| Compound | Space group | Case | Method | Remark | Result | experiment |
|---|---|---|---|---|---|---|
| Si2CGe | R3m | (11-20) surface, 6.7 Å film | LDA | - | density of states within about 0.2 eV of the Fermi level 0.330 states/eV per atom | - |
| In3NAs2 | P3m1 | Ge substituting for As (site 1 of 2), 12.5% Ge | LDA | - | density of states within about 0.4 eV of the Fermi level 0.180 states/eV per atom | - |
| LiAg₂ | P3̄m1 | - | PET-OMat-S (machine-learned potential) | - | formation energy -0.13 eV/atom | - |
| MnCoPtNi | - | (110) film, about 8 Å thick (on the ordered crystal's own axes), with W for the outermost Mn | GGA-PBEsol | - | density of states within about 0.2 eV of the Fermi level 1.167 states/eV per atom; spin polarisation near the Fermi level -29.84 %; largest spin moment on one atom 2.607 μB | - |
| GaAl₅N₆ | Cm | neutral Hᵢ defect, 36-atom cell, from the pure elements | r2SCAN+D3(BJ) | doubtful: it includes the strain energy of another functional's geometry | formation energy 3.32 eV | - |
| In₄AlGaP₄As₂ | C222 | - | GGA-PBE | - | electron effective mass 0.05 m_e | - |
| Ga₂NAs | P3m1 | - | GGA-PBEsol | - | formation energy -0.10 eV/atom | - |
| Na2Li2TeSe | R3m | (11-20) surface, 11.8 Å film | HSE06@PBE | - | electron affinity 2.10 eV | - |
| α-tungsten monoboride(110) surface | - | 6.6 Å film | LDA | - | surface energy 2.83 J/m2 | - |
| CdZnS₂(112̄0) surface | R3m | 6.0 Å film | PBE0@PBE | - | ionization potential 7.09 eV | - |
| WMoSSe₃ | P3m1 | neutral V_Se defect (site 2 of 3), 24-atom cell | r2SCAN+D3(BJ) | - | mean outward shift of the defect site's first shell of neighbours -0.075 Å; largest shift of a host atom 0.095 Å | - |
| palladium thiophosphate (Pd₃P₂S₈) | P3̄m1 | - | GGA-PBEsol | - | theoretical smallest direct gap 1.563 eV | - |
| AlSb | F-43m | - | GGA-PBE | - | bulk modulus 50 GPa | bulk modulus 58.2 GPa (zincblende) |
| PbSb2Te4 | R-3m | sheet, 1 layer | PET-OMat-S (machine-learned potential) | doubtful: it includes the strain energy of another functional's geometry | formation energy -0.20 eV/atom | - |
| MgZnCl₄ | C2/m | - | PBE+D3(BJ) | doubtful | hole mass (harmonic mean over directions) 1.360 m_e | - |
| InAl3O6 | R3 | neutral O vacancy (4-fold site), 40-atom cell | GGA-PBE | - | mean outward shift of the defect site's first shell of neighbours -0.050 Å; largest shift of a host atom 0.538 Å | - |